Computed values

According to HISS, a vacant O site with NH introduced, located close to where amorphous SiO2 meets amorphous InGaZnO4 in model 2 (2.3 Å deep in a-InGaZnO4, measured from interface 1) (remark: one site in one model; includes a wider rearrangement of the stack; not checked against measurements) has a binding energy (positive if bound) relative to a free NH radical, charge 0 before and after of 5.25 eV.